| Compound | Case | Method | Remark | Result |
|---|---|---|---|---|
| V_O near the a-La2O3/a-SiO2 interface | interface 1, depth 1.6 Å into a-SiO2, 2 silicon neighbors | r2SCAN meta-GGA | one site in one model; a metastable level in HSE06; the defect moves or rebonds away from this site; a nearby site is lower; a lower state of another sort isn't counted; not converged with the cell's size; the same calculation in HSE06 missed its lab check | transition level above valence band of amorphous La2O3 (+2/+1) 3.70 eV |
| O vacancy with added N near the amorphous La2O3/amorphous HfO2 interface | 0.5 Å into the a-HfO2 from interface 1 | r2SCAN meta-GGA | one site in one model; includes a wider rearrangement of the stack; the same calculation in HSE06 missed its lab check | transition level above valence band of amorphous La2O3 (+5/+4) 0.47 eV; transition level above valence band of amorphous La2O3 (+4/+3) 1.14 eV; transition level above valence band of amorphous La2O3 (+4/-1) 1.05 eV; transition level above valence band of amorphous La2O3 (+3/+1) 1.04 eV; transition level above valence band of amorphous La2O3 (+1/-1) 1.02 eV |